non-crystalline In–Ga–Zn oxide with [In]:[Ga]:[Zn] = 2:1:1, In atom (bonded to 6 O at 2.10 to 2.34 Å), defect-free, melt-quenched sample 2 by HSE06 on r2SCAN geometries (remark: such values missed their lab check, which had only other elements; a learned potential made the glass) -> QCC C_Q for In-115 -109 MHz
a-In-Ga-O (cation ratio In:Ga = 1:1), Ga atom (neighbours O at 1.80, 1.86 and 1.89 Å; H at 1.62 Å; nearest metal Ga at 2.83 Å; 1.62 Å from the defect) at an O vacancy holding one H (charge -1; as H on metal; the missing O was bonded to 1 In and 2 Ga; nearest metals Ga at 1.9 Å, Ga at 2.0 Å, In at 2.2 Å, In at 3.1 Å and Ga at 3.2 Å) by LAK ΔSCF on r2SCAN geometries (remark: not checked against measurements; a learned potential made the glass; it may ionize in a larger cell; metals trap two of the electrons, and in HSE06 such forms are almost never as stable as charge +1; without the cell's charged background, about 0.2 eV higher per unit of positive charge) -> Ga 2p core-level shift (CLS) from the mean Ga binding energy in the pristine film -0.15 eV
SiCl3F adsorbed on Si-terminated hexagonal MoSi2(10-11) by detailed balance with unit sticking on r2SCAN+rVV10//rev-vdW-DF2 (remark: the same calculation in rev-vdW-DF2 missed its lab check on binding energies) -> base-10 logarithm of the desorption rate constant in s⁻¹ at 200 °C 12.2, base-10 logarithm of the desorption rate constant in s⁻¹ at 300 °C 12.8, base-10 logarithm of the desorption rate constant in s⁻¹ at 400 °C 13.2
amorphous indium zinc oxide (1:2 In:Zn) with one O replaced by N, O site with d(O–Zn) = 1.96 Å and d(O–In) = 2.22, 2.23, 2.26 Å in the defect-free cell, ε$_{F}$ at CBM, μ = ½E(N$_{2}$) and ½E(O$_{2}$) by DD-PBE0 (remark: a learned potential made the glass; not checked against measurements, and a related check on crystals missed; one site in one model) -> energy of formation for charge state +1 6.01 eV, energy of formation for charge state -1 3.66 eV